| Formula | Symmetry | Case | Functional | Remark | Result |
|---|---|---|---|---|---|
| TaHfN3 | Pnma | substitutional aluminum impurity at the hafnium site | r2SCAN, against HSE06's band edges | - | donor CTL below the CB minimum 0.45 eV; distance of the deepest charge transition level from the closer band edge 0.08 eV; E_A − E_V for Al 0.08 eV |
| LaBiO3 | R3c | interstitial Fe | r2SCAN, against HSE06's band edges | - | donor CTL below the CB minimum 1.66 eV; acceptor charge transition level referenced to the VBM 2.73 eV; distance of the deepest charge transition level from the closer band edge 2.02 eV |
| ordered In0.875Ga0.125P | F-43m | aluminum at an interstitial site | a hydrogen-like model (on r2SCAN+rVV10's band mass) | a hydrogen-like estimate | donor CTL below the CB minimum 0.01 eV |
| zincblende beryllium sulfide | F-43m | substitutional tellurium impurity at the sulfur site | r2SCAN, against HSE06's band edges | - | donor CTL below the CB minimum 3.53 eV; distance of the deepest charge transition level from the closer band edge 0.56 eV |
| GeNb2O6 | C2/c | substitutional silver impurity at the germanium site | r2SCAN, against HSE06's band edges | - | donor CTL below the CB minimum 1.94 eV; acceptor charge transition level referenced to the VBM 0.79 eV; distance of the deepest charge transition level from the closer band edge 0.79 eV |
| ordered In0.5Al0.5N | Pmc21 | nickel at an interstitial site | r2SCAN, against HSE06's band edges | - | donor CTL below the CB minimum 0.52 eV; distance of the deepest charge transition level from the closer band edge 1.02 eV |
| HgCu2SiTe2S2 | C2 | nickel at an interstitial site | r2SCAN, against HSE06's band edges | - | donor CTL below the CB minimum 0.66 eV; distance of the deepest charge transition level from the closer band edge 0.35 eV |
| epsilon-vanadyl phosphate | Cc | substitutional hafnium impurity at the vanadium site | r2SCAN, against HSE06's band edges | - | donor CTL below the CB minimum 2.55 eV; distance of the deepest charge transition level from the closer band edge 1.63 eV |
| epsilon-Bi2O3 | Pccn | interstitial P | r2SCAN, against HSE06's band edges | - | donor CTL below the CB minimum 0.40 eV; acceptor charge transition level referenced to the VBM 2.88 eV; distance of the deepest charge transition level from the closer band edge 0.97 eV |
| Ag2GeTe2Se | Cmc21 | zinc at an interstitial site | r2SCAN+rVV10, against HSE06's band edges | - | donor CTL below the CB minimum 0.33 eV; distance of the deepest charge transition level from the closer band edge 0.26 eV |
| ordered Mg0.2Hg0.8Se | I-4m2 | lithium at an interstitial site | a hydrogen-like model (on r2SCAN+rVV10's band mass) | a hydrogen-like estimate | donor CTL below the CB minimum 0.00 eV; distance of the deepest charge transition level from the closer band edge 0.00 eV |
| ordered Hg0.5Cd0.5Te | P-4m2 | zinc at an interstitial site | a hydrogen-like model (on r2SCAN+rVV10's band mass) | a hydrogen-like estimate | donor CTL below the CB minimum 0.00 eV; distance of the deepest charge transition level from the closer band edge 0.01 eV |
| SrSiN2 | P21/c | gold at an interstitial site | r2SCAN, against HSE06's band edges | - | donor CTL below the CB minimum 1.32 eV; distance of the deepest charge transition level from the closer band edge 1.32 eV |
| Sb3AsS6 | Pmc21 | substitutional nickel impurity at the antimony site | r2SCAN+rVV10, against HSE06's band edges | - | donor CTL below the CB minimum 1.31 eV; acceptor charge transition level referenced to the VBM 0.63 eV; distance of the deepest charge transition level from the closer band edge 0.63 eV; defect emission peak energy 0.57 eV; classical carrier capture barrier ΔE_b 0.33 eV |
| Bi2TeO6 | Cmce | substitutional zinc impurity at the bismuth site | r2SCAN, against HSE06's band edges | - | donor CTL below the CB minimum 2.02 eV; acceptor charge transition level referenced to the VBM 0.81 eV; distance of the deepest charge transition level from the closer band edge 0.81 eV |
| ν-dysprosium borate | - | lithium at an interstitial site | r2SCAN, against HSE06's band edges | 4f levels left out | donor CTL below the CB minimum 1.53 eV; acceptor charge transition level referenced to the VBM 5.74 eV; distance of the deepest charge transition level from the closer band edge 1.53 eV |